pre-reaction complex of the gas-phase ligand exchange WHCl$_4$ + BH$_3$ → WH$_2$Cl$_3$ + BH$_2$Cl, spin multiplicity 2 by ωB97M-V//ωB97X-D3(BJ) (ωB97X-V for some structures) (remark: not checked against measurements; strong spin-orbit coupling is left out) → ΔH_298 with respect to the isolated reactants -101.5 kJ mol⁻¹
pre-reaction complex of the gas-phase ligand exchange RhHF$_5$ + AlH$_3$ → RhH$_2$F$_4$ + AlH$_2$F, multiplicity = 4 by ωB97M-V//ωB97X-D3(BJ) (remark: not checked against measurements; a species has a lower, rearranged form) → ΔH_298 with respect to the isolated reactants -408.7 kJ mol⁻¹
pre-reactive complex for the protonolysis reaction Nb(NH$_2$)Cl$_4$ + NH$_3$ → Nb(NH$_2$)$_2$Cl$_3$ + HCl in the gas phase, singlet spin state by ωB97M-V//ωB97X-D3(BJ) (remark: not checked against measurements) → ΔH_298 with respect to the isolated reactants -88.0 kJ mol⁻¹
pre-reaction complex of the gas-phase ligand exchange Sn(CH$_3$)$_3$Cl + Al(CH$_3$)$_3$ → Sn(CH$_3$)$_4$ + Al(CH$_3$)$_2$Cl, singlet spin state by PBE0-D3(BJ)//ωB97X-D3(BJ) (remark: not checked against measurements) → ΔH_298 with respect to the isolated reactants -49.8 kJ mol⁻¹
reactant complex of the gas-phase protolysis Mo((CH3)3CN)2Cl2 + HCOOH → Mo((CH3)3CN)2(HCOO)Cl + HCl, singlet spin state by PBE0-D3(BJ)//ωB97X-D3(BJ) (remark: not checked against measurements) → ΔH_298 with respect to the isolated reactants -39.3 kJ mol⁻¹
complex between the products RuO(OH)$_3$F and HF of the gas-phase RuO(OH)$_2$F$_2$ + H$_2$O protolysis, singlet spin state by r2SCAN-D4//ωB97X-D3(BJ) (remark: not checked against measurements) → ΔH_298 with respect to the isolated reactants -54.2 kJ mol⁻¹
an intermediate of the gas-phase silylation Ir(hfac)(CO)2 + SiH4 → Ir(SiH3)(CO)2 + Hhfac, singlet, whose only reacting bonds are the old Ir-O and the new Ir-Si; Hhfac: hexafluoroacetylacetone (enol), hfac: hexafluoroacetylacetonate by r2SCAN-D4//ωB97X-D3(BJ) (remark: not checked against measurements) → ΔH_298 with respect to the isolated reactants -37.0 kJ mol⁻¹
RC for the gas-phase protolysis RuOF$_4$ + CH$_3$CH(CH$_3$)OH → RuO(CH$_3$CH(CH$_3$)O)F$_3$ + HF, singlet spin state by PBE0-D3(BJ)//ωB97X-D3(BJ) (remark: not checked against measurements) → ΔH_298 with respect to the isolated reactants -56.2 kJ mol⁻¹
reactant complex of the gas-phase protolysis Ti(N(CH3)2)3Cp + HCOOH → Ti(N(CH3)2)3(HCOO) + CpH, singlet spin state by r2SCAN-D4//ωB97X-D3(BJ) (remark: not checked against measurements) → ΔH_298 with respect to the isolated reactants -50.7 kJ mol⁻¹
entrance-channel complex for gas-phase formation of Ni(SiClF$_2$)Cl from NiCl$_2$ and SiF$_2$ by insertion, triplet state by PW6B95-D3(BJ)//ωB97X-D3(BJ) (remark: not checked against measurements) → ΔH_298 with respect to the isolated reactants -69.2 kJ mol⁻¹
entrance-channel complex of the gas-phase Ta(CH$_3$O)$_5$ + CH$_3$ → Ta(CH$_3$O)$_4$(HCHO) + CH$_4$ abstraction, spin multiplicity 2 by PW6B95-D3(BJ)//ωB97X-D3(BJ) (remark: not checked against measurements) → ΔH_298 with respect to the isolated reactants -7.6 kJ mol⁻¹
an intermediate of the gas-phase ligand exchange Pt(CH3)2(cod) + AlH(CH3)2 → PtH(CH3)(cod) + Al(CH3)3, singlet, with both the old and the new bonds; cod: 1,5-cyclooctadiene by PW6B95-D3(BJ)//ωB97X-D3(BJ) (remark: not checked against measurements) → ΔH_298 with respect to the isolated reactants -76.3 kJ mol⁻¹
exit-channel complex of the gas-phase RuOF$_4$ + GeH$_4$ → RuH(O)F$_3$ + GeH$_3$F ligand exchange, singlet spin state by PW6B95-D3(BJ)//ωB97X-D3(BJ) (ωB97X-V for some structures) (remark: not checked against measurements) → ΔH_298 with respect to the isolated reactants -128.3 kJ mol⁻¹
pre-reaction complex of the gas-phase ligand exchange Ga(C$_2$H$_5$)$_2$(CH$_3$) + Al(CH$_3$)$_3$ → Ga(C$_2$H$_5$)(CH$_3$)$_2$ + Al(C$_2$H$_5$)(CH$_3$)$_2$, singlet spin state by ωB97M-V//ωB97X-D3(BJ) (remark: not checked against measurements) → ΔH_298 with respect to the isolated reactants -62.7 kJ mol⁻¹
reactant complex of the gas-phase oxygen transfer Ru(cymene) + N2O → RuO(cymene) + N2, triplet; cymene: p-cymene by r2SCAN-D4//ωB97X-D3(BJ) (ωB97X-V for some structures) (remark: not checked against measurements) → ΔH_298 with respect to the isolated reactants -105.3 kJ mol⁻¹
entrance-channel complex of the gas-phase Pt(CH$_3$)$_2$(CO)$_2$ + OH → Pt(CH$_2$)(CH$_3$)(CO)$_2$ + H$_2$O abstraction, spin multiplicity 2 by PBE0-D3(BJ)//ωB97X-D3(BJ) (remark: not checked against measurements) → ΔH_298 with respect to the isolated reactants -46.5 kJ mol⁻¹
exit-channel complex of the gas-phase W(CH$_3$)$_3$Br$_2$ + Al(CH$_3$)$_3$ → W(CH$_3$)$_4$Br + Al(CH$_3$)$_2$Br ligand exchange, spin multiplicity 2 by PBE0-D3(BJ)//ωB97X-D3(BJ) (remark: not checked against measurements; strong spin-orbit coupling is left out) → ΔH_298 with respect to the isolated reactants -82.3 kJ mol⁻¹
reactant complex of the gas-phase oxidative addition NbHCp2 + Si2H6 → NbH(SiH3)2Cp2, triplet state by PW6B95-D3(BJ)//ωB97X-D3(BJ) (remark: not checked against measurements) → ΔH_298 with respect to the isolated reactants -18.3 kJ mol⁻¹
pre-reactive complex of the gas-phase protonolysis reaction CoCl2 + (CH3)2NNH2 -> Co(CH3N(CH3)NH)Cl + HCl, quartet by PBE0-D3(BJ)//ωB97X-D3(BJ) (remark: not checked against measurements) → ΔH_298 with respect to the isolated reactants -133.3 kJ mol⁻¹
the reactant complex of the gas-phase protolysis InClI2 + HI → InI3 + HCl, singlet by ωB97M-V//ωB97X-D3(BJ) (remark: not checked against measurements) → ΔH_298 with respect to the isolated reactants -25.9 kJ mol⁻¹
intermediate in the insertion channel leading to W(SiHClF)F$_5$ in the gas-phase WF$_6$ + SiHCl reaction, S = 0, old bonds retained and new bonds formed, not on the reaction path by ωB97M-V//ωB97X-D3(BJ) (remark: not checked against measurements) → ΔH_298 with respect to the isolated reactants -42.9 kJ mol⁻¹
reactant complex of the gas-phase silylation Cu(iPr-amd) + Si2Cl6 → Cu(SiCl3) + SiCl3N(C(CH3)(NCH(CH3)2))(CH(CH3)2), singlet; iPr-amd: N,N'-diisopropylacetamidinate by PBE0-D3(BJ)//ωB97X-D3(BJ) (remark: not checked against measurements) → ΔH_298 with respect to the isolated reactants -140.1 kJ mol⁻¹
reactant complex of the gas-phase reaction Hf(MeCp)2(CH3)2 + SiF(OH)(OSiH3)2 → Hf(OSiF(OSiH3)2)(MeCp)2(CH3) + CH4, singlet; second reactant: a molecular model of a silanol beside a fluoride; surface modeled: silica by r2SCAN-D4//ωB97X-D3(BJ) (remark: not checked against measurements) → ΔH_298 with respect to the isolated reactants -27.1 kJ mol⁻¹
exit-channel complex of the gas-phase HfCl$_4$ + Ga(CH$_3$)$_3$ → Hf(CH$_3$)Cl$_3$ + Ga(CH$_3$)$_2$Cl ligand exchange, singlet spin state by ωB97M-V//ωB97X-D3(BJ) (remark: not checked against measurements) → ΔH_298 with respect to the isolated reactants -51.2 kJ mol⁻¹
reactant complex of the gas-phase abstraction Ir(MeCp)(chd) + F → Ir(cyclo[CH2CHCHCHCHCH])(MeCp) + HF, doublet; chd: 1,3-cyclohexadiene by ωB97M-V//ωB97X-D3(BJ) (remark: not checked against measurements) → ΔH_298 with respect to the isolated reactants -218.4 kJ mol⁻¹
product complex of the gas-phase protolysis Pt(MeCp)(CH3)3 + HBr → Pt(CH3)3Br + MeCpH, singlet; MeCpH: 1-methylcyclopentadiene by PW6B95-D3(BJ)//ωB97X-D3(BJ) (remark: not checked against measurements) → ΔH_298 with respect to the isolated reactants -43.8 kJ mol⁻¹
reactant complex of the gas-phase abstraction Co(Me-amd)2 + CH3 → Co(CH3NC(CH2)NCH3)(Me-amd) + CH4, quintet; Me-amd: N,N'-dimethylacetamidinate by r2SCAN-D4//ωB97X-D3(BJ) (remark: not checked against measurements) → ΔH_298 with respect to the isolated reactants -7.5 kJ mol⁻¹
complex between the products ScBrCl$_2$ and HCl of the gas-phase ScCl$_3$ + HBr protolysis, singlet spin state by ωB97M-V//ωB97X-D3(BJ) (remark: not checked against measurements) → ΔH_298 with respect to the isolated reactants -58.1 kJ mol⁻¹
exit-channel complex of the gas-phase VCl4 + AlH(CH3)2 → VHCl3 + Al(CH3)2Cl ligand exchange, doublet by r2SCAN-D4//ωB97X-D3(BJ) (remark: not checked against measurements) → ΔH_298 with respect to the isolated reactants -109.4 kJ mol⁻¹
exit-channel complex of the gas-phase InH$_2$(CH$_3$) + BH$_3$ → InH$_3$ + BH$_2$CH$_3$ ligand exchange, singlet spin state by ωB97M-V//ωB97X-D3(BJ) (remark: not checked against measurements) → ΔH_298 with respect to the isolated reactants -135.8 kJ mol⁻¹
product complex of the gas-phase ligand exchange Rh(acac)(cod) + SiH(CH3)3 → RhH(cod) + Si(CH3)3(OC(CH3)(CHC(CH3)(O))), singlet; acac: acetylacetonate, cod: 1,5-cyclooctadiene by r2SCAN-D4//ωB97X-D3(BJ) (remark: not checked against measurements) → ΔH_298 with respect to the isolated reactants 22.3 kJ mol⁻¹
the reactant complex of the gas-phase abstraction Si(CH3)3(N(CH3)2) + Cl → Si(CH3)3(N(CH2)(CH3)) + HCl, doublet by r2SCAN-D4//ωB97X-D3(BJ) (remark: not checked against measurements) → ΔH_298 with respect to the isolated reactants -124.2 kJ mol⁻¹